Simulation summary

LuNiPb (No. 189), geometry optimized at the r²SCAN level / PBEsol + Boltzmann transport with a constant relaxation time (remark: the same calculation in r2SCAN missed its lab check on Hall coefficients for a constant mean free path; so anisotropic that a polycrystal's value can lie far from the mean) / ordinary Hall coefficient for B ∥ a and ωcτ ≪ 1 at 295 K (RH < 0 for electrons): 1.70 ×10⁻¹⁰ m³/C / low-field ordinary Hall coefficient RH at 295 K for B ∥ c: 36.8 ×10⁻¹⁰ m³/C / ordinary RH at 295 K (low-field limit, directional average, negative if electron-like): 13.4 ×10⁻¹⁰ m³/C